DFT results

Task: estimate the r²SCAN result for Zr$_{7}$As$_{4}$O$_{8}$ in P$\bar{1}$.
Answer: directionally averaged hole effective mass (harmonic mean) 0.755 m_0

Q: What does LDA give for SnZnO$_{2}$ in P4mm (remark: doubtful)?
A: The directionally averaged hole effective mass (harmonic mean) is 1.200 m_0.

Task: estimate the GGA-PBEsol result for In3AlN4 in Pm (-1.5% biaxial strain in the (001) plane).
Answer: directionally averaged hole effective mass (harmonic mean) 0.175 m_0, E$_{strain}$ 5.259 meV per atom and direction-averaged in-plane stress σ$_{ip}$ (positive for tension) -3.883 GPa

Task: estimate the RPBE+D3 result for a sheet of cupric fluoride (-1.2% in-plane biaxial strain).
Answer: directionally averaged hole effective mass (harmonic mean) 3.155 m_0 and maximum site-projected spin moment 0.693 μB

Q: What does rSCAN give for thortveitite-type indium disilicate (at p = 6 GPa) (remark: doubtful)?
A: The directionally averaged hole effective mass (harmonic mean) is 2.194 m_0.

Q: What does mBJ+SOC give for ordered PbS$_{0.25}$Se$_{0.25}$Te$_{0.5}$ in Pmm2 ((010) biaxial strain, ε = -0.8%) (remark: doubtful)?
A: The directionally averaged hole effective mass (harmonic mean) is 0.080 m_0.

Task: estimate the GGA-PBE result for hafnium disulphide in Fd$\bar{3}$m ((111) biaxial strain, ε = +2%).
Answer: directionally averaged hole effective mass (harmonic mean) 0.512 m_0, E$_{strain}$ 5.524 meV per atom and direction-averaged in-plane stress σ$_{ip}$ (positive for tension) 1.932 GPa

Q: What does GLLB-SC give for PbZnSSe in P3m1?
A: The directionally averaged hole effective mass (harmonic mean) is 0.385 m_0.

Q: What does GGA-PBEsol give for a sheet of Al$_{5}$InTe$_{3}$Se$_{3}$ (+2% in-plane biaxial strain)?
A: The directionally averaged hole effective mass (harmonic mean) is 2.002 m_0, the E$_{strain}$ is 6.253 meV per atom and the average in-plane stress (tensile positive) is 1.451 N/m.

Q: What does GGA-PBEsol give for rhombohedral KO$_{3}$I?
A: The directionally averaged hole effective mass (harmonic mean) is 0.659 m_0.

Task: estimate the r²SCAN result for MgZrTiO$_{5}$ in Amm2 (shear strain of +3% between the [100] and [010] directions).
Answer: directionally averaged hole effective mass (harmonic mean) 3.193 m_0, E$_{strain}$ 2.904 meV per atom and tangential stress 2.491 GPa

Task: estimate the AM05 result for ordered SnS$_{1.75}$Se$_{0.25}$ in R3m (remark: doubtful).
Answer: directionally averaged hole effective mass (harmonic mean) 0.990 m_0

Task: estimate the GGA-PBEsol result for TlGeI$_{3}$ in R3m (ε_[0001] = +0.8%, uniaxial).
Answer: directionally averaged hole effective mass (harmonic mean) 0.082 m_0, E$_{strain}$ 0.069 meV per atom and applied uniaxial stress (σ > 0 for tension) 0.098 GPa

Q: What does rev-vdW-DF2 give for CuGaCl$_{4}$ in Cmmm (at p = 8 GPa) (remark: doubtful: the gap is so narrow that the bands may be inverted)?
A: The directionally averaged hole effective mass (harmonic mean) is 1.917 m_0.

Task: estimate the r2SCAN+D3(BJ) result for InGaS2 in P-6m2.
Answer: directionally averaged hole effective mass (harmonic mean) 0.412 m_0

Task: estimate the GGA-PBEsol result for Al6P3As2Sb in Cm (remark: doubtful: it relaxed to a cell whose proportions differ from the given one's by over 8%).
Answer: directionally averaged hole effective mass (harmonic mean) 0.285 m_0

Task: estimate the GGA-PBE result for Pb$_{2}$ZrSnO$_{6}$ in P4mm.
Answer: directionally averaged hole effective mass (harmonic mean) 0.677 m_0

Task: estimate the r²SCAN result for KNbO3 in Pm-3m (remark: doubtful).
Answer: directionally averaged hole effective mass (harmonic mean) 1.471 m_0

Task: estimate the r²SCAN result for Hf$_{2}$GeO$_{6}$ in Immm (remark: doubtful).
Answer: directionally averaged hole effective mass (harmonic mean) 1.010 m_0

Task: estimate the GGA-PBEsol result for BaAl2TiO6 in P4/mmm (on the lattice of BaAl2HfO6).
Answer: directionally averaged hole effective mass (harmonic mean) 1.735 m_0

Task: estimate the optB88-vdW result for Sc$_{2}$Ge$_{2}$Se$_{5}$ in P$\bar{3}$m1.
Answer: directionally averaged hole effective mass (harmonic mean) 0.510 m_0

Q: What does PBE+D3(BJ) give for strontium iodide in Fm$\bar{3}$m (ε$_{biax}$ = +3% in the (001) plane, all other strains zero)?
A: The directionally averaged hole effective mass (harmonic mean) is 0.614 m_0, the E$_{strain}$ is 13.42 meV per atom and the direction-averaged in-plane stress σ$_{ip}$ (positive for tension) is 1.631 GPa.

Q: What does PBEsol+D3 give for AuSbSSe in R3m (at 3 GPa)?
A: The directionally averaged hole effective mass (harmonic mean) is 0.572 m_0.

Q: What does GGA-PBE give for ordered CdSn$_{0.5}$Si$_{0.5}$N$_{2}$ in Pc (shear strain of +1.5% between the [010] and [001] directions)?
A: The directionally averaged hole effective mass (harmonic mean) is 0.429 m_0, the E$_{strain}$ is 0.696 meV per atom and the tangential stress is 1.059 GPa.